Task: estimate the HSE06 result for CuAl3As2Te2 [P-4m2].
Answer: theoretical smallest direct gap 1.617 eV

Q: What does HSE06+D3 give for C16H24Cl2N2O4 [P-1] (biaxial ε∥ = -1%, (001) plane)?
A: The theoretical smallest direct gap is 2.594 eV, the energy relative to the unstrained cell is 0.066 meV/atom and the mean in-plane stress, positive in tension is -0.223 GPa.

Q: What does HSE06 give for MgCd6ZnS8 [P-42m] (at 4 GPa)?
A: The theoretical band gap is 2.7 eV.

Q: What does SevenNet-l3i5 (machine-learned potential) give for UH2O4 [Cmce] (+1% biaxial strain in the (100) plane)?
A: The energy relative to the unstrained cell is 0.577 meV/atom and the mean in-plane stress, positive in tension is 0.807 GPa.

Task: estimate the r2SCAN result for Mg3IrO6 [R-3] (biaxial ε∥ = +2%, (0001) plane).
Answer: refractive index at 589 nm 1.579 and refractive index at 193 nm 2.067

Task: estimate the r2SCAN result for Ca2PbO4 [I4/mmm] (on the lattice of Ca2ZrO4).
Answer: theoretical smallest direct gap 2.574 eV

Q: What does PBEsol give for Fe2Ni [Cmcm]?
A: The theoretical band gap is 0.0 eV.

Q: What does HSE06 give for Nb5RuGe2 [P-4m2]?
A: The theoretical band gap is 0.0 eV.

Q: What does LDA give for SrMgIn2Ga2 [P-3m1]?
A: The density of states within about 0.2 eV of the Fermi level is 0.478 states/eV per atom.

Task: estimate the vdW-DF-cx result for PbTiH4 [R-3m].
Answer: lowest optical phonon at the zone centre (negative if imaginary) -380.4 cm⁻¹

Task: estimate the HISS result for Ti5Al2C3 MAX phase (uniaxial strain ε = +1% along [11-20]).
Answer: volume 13 Å³ per atom

Task: estimate the HSE06 result for chalcopyrite CuGaS2 (uniaxial strain ε = -2% along [110]).
Answer: mean transverse strain 0.456 %

Task: estimate the MACE-MPA-0 (machine-learned potential) result for Hf5Fe4Ga [P4/mmm] (remark: without LO-TO splitting).
Answer: highest zone-center phonon frequency 233 cm⁻¹

Q: What does vdW-DF3-opt1 give for Au4CuBi4 [I-42m] (under 2 GPa)?
A: The density of states within about 0.2 eV of the Fermi level is 0.464 states/eV per atom.

Task: estimate the r2SCAN0 result for ScGa3N4 [P-43m].
Answer: theoretical band gap 4.7 eV

Task: estimate the LDA+SOC result for B11 TiAu (biaxial ε∥ = -2%, (001) plane).
Answer: theoretical band gap 0.0 eV